First-principles data

formula & case & theory & remark & result \\
\hline
gaseous Al(SiCl3)Cl2 & name: dichloro(trichlorosilyl)aluminium & r²SCAN-D4//ωB97X-D3(BJ) & not checked against measurements & first vertical ionization energy 9.98 eV; adiabatic IP (cation undergoes rearrangement) 9.01 eV; EA_v 0.98 eV; EA (adiabatic) 1.97 eV; vertical detachment energy of the anion 2.97 eV \\
gaseous BeS & name: beryllium monosulfide & B2GP-PLYP-D3(BJ)//ωB97X-D3(BJ) & not checked against measurements & first vertical ionization energy 9.18 eV; AIE 9.03 eV; EA_v 2.22 eV; EA (adiabatic) 2.31 eV; vertical detachment energy of the anion 2.34 eV \\
gaseous Ga(SH)3 & name: tris(sulfanyl)gallium & B2GP-PLYP-D3(BJ)//ωB97X-D3(BJ) & not checked against measurements & first vertical ionization energy 9.86 eV; AIE 9.37 eV; EA (adiabatic) 1.00 eV; vertical detachment energy of the anion 2.10 eV \\
gaseous Zn(OSiH3) & name: (siloxo)zinc & B2GP-PLYP-D3(BJ)//ωB97X-D3(BJ) & not checked against measurements & first vertical ionization energy 8.97 eV; EA_v 1.78 eV; EA (adiabatic) 2.03 eV; vertical detachment energy of the anion 2.44 eV \\